Computed values

the gas-phase reaction ZnMe2(NH2Me) → ZnMe2 + MeNH2 was studied in ωB97M(2)//PBE0-D3(BJ) (remark: not checked against measurements), where its bond dissociation enthalpy at 298 K equals 34.4 kJ mol⁻¹.
the gas-phase reaction WCl3 → WCl2 + Cl was studied in ωB97M-V//PBE0-D3(BJ) (remark: a ground state's spin is unsure), where its bond dissociation enthalpy at 298 K equals 429.6 kJ mol⁻¹, its Gibbs free energy of reaction at 298 K and 1 bar equals 389 kJ mol⁻¹, its Gibbs free energy of reaction at 500 K and 1 bar equals 361 kJ mol⁻¹ and its Gibbs free energy of reaction at 700 K and 1 bar equals 333 kJ mol⁻¹.
the gas-phase reaction NbCl4(OSiMe3) → NbCl4 + OSiMe3 was studied in ωB97M(2)//PBE0-D3(BJ) (remark: not checked against measurements), where its bond dissociation enthalpy at 298 K equals 404.2 kJ mol⁻¹.
Within ωB97M(2)//PBE0-D3(BJ), the gas-phase reaction CuCp(C2H4) → CuCp + C2H4 (remark: this method missed its lab check) is found to have a bond dissociation enthalpy at 298 K of 198.2 kJ mol⁻¹.
Within CCSD(T)//PBE0-D3(BJ), the gas-phase reaction Ti(OMe)3(SMe) → Ti(OMe)3 + SMe (remark: not checked against measurements) is found to have a bond dissociation enthalpy at 298 K of 284.1 kJ mol⁻¹.
the gas-phase reaction IrCp(CO)2 → Ir(CO)2 + Cp was studied in ωB97M(2)//PBE0-D3(BJ) (remark: not checked against measurements; far from the other functionals; spin-orbit coupling is treated only roughly), where its bond dissociation enthalpy at 298 K equals 431.4 kJ mol⁻¹.
Within r2SCAN-D4//PBE0-D3(BJ), the gas-phase reaction La(OMe)3 → La(OMe)2 + OMe (remark: not checked against measurements) is found to have a bond dissociation enthalpy at 298 K of 423.6 kJ mol⁻¹.
the gas-phase reaction HfCl(OH)3 → Hf(OH)3 + Cl was studied in PBE0-D3(BJ) (remark: not checked against measurements), where its bond dissociation enthalpy at 298 K equals 508.8 kJ mol⁻¹ and its entropy change of the reaction at 298 K and 1 bar equals 126 J/(mol K).